DFT results

Formula  Symmetry  Case  Functional  Result
monoclinic Pt₁₀TiTa  C2/m  -  AM05  density of states within about 0.4 eV of the Fermi level 0.788 states/eV per atom
monoclinic Pt₂S₂SeTe  P2₁/m  0.5 GPa  r2SCAN+D3(BJ)  density of states within about 0.4 eV of the Fermi level 0.199 states/eV per atom
cubic ZnPtHfMg  F4̄3m  -  r2SCAN+SOC  density of states within about 0.4 eV of the Fermi level 0.366 states/eV per atom
trigonal ZrHf₃Se₃Te₅  P3m1  -  r2SCAN+D3(BJ)  density of states within about 0.4 eV of the Fermi level 0.191 states/eV per atom
tetragonal Zn₂PdCuTi₈  I4/mmm  -  r²SCAN  density of states within about 0.4 eV of the Fermi level 0.707 states/eV per atom
orthorhombic CoFeSi  Pnma  -  HISS  density of states within about 0.4 eV of the Fermi level 0.240 states/eV per atom; spin polarisation near the Fermi level -27.30 %; largest spin moment on one atom 2.916 μB
Sr2AgBi  P4/mmm  P4/mmm order with 33% unlike pairs  WC  density of states within about 0.4 eV of the Fermi level 0.467 states/eV per atom
orthorhombic SnCdAs₂  Amm2  -  SG4  density of states within about 0.4 eV of the Fermi level 0.208 states/eV per atom
Cu4Ru2NiAl9  P4mm  -  HSE12s  density of states within about 0.4 eV of the Fermi level 0.220 states/eV per atom
tetragonal WNb  I4₁/amd  -  r²SCAN  density of states within about 0.4 eV of the Fermi level 0.703 states/eV per atom
monoclinic In₃Pd₄Co  P2/m  -  HSE12  density of states within about 0.4 eV of the Fermi level 0.251 states/eV per atom; largest spin moment on one atom 2.005 μB
orthorhombic PdYMg  Pnma  -  GGA-PBEsol  density of states within about 0.4 eV of the Fermi level 0.631 states/eV per atom; energy relative to the P-62m structure 3.57 meV/atom